Calculated properties

With r2SCAN+U+rVV10, we obtain for CsNaFe₂I₈ (No. 147) an effective hole mass parallel to the ab plane of 3.9 mₑ and a m*_h,∥c of 4.9 mₑ.
Calculations on Y2InC (R-3m) with r²SCAN yield a shear modulus of elasticity of 26.3 GPa, an elastic modulus of 70.3 GPa, a ν of 0.34, a ρ of 5.53 g/cm3, an inverse volume compressibility of 71.3 GPa and an A^U of 8.6.